Simulation summary

crystal, space group, method, formation energy [eV per atom]
WIr3Ga2, #123, r2SCAN meta-GGA, -0.39
vanadium(III) oxyfluoride (VOF), #62, r²SCAN+U, -2.81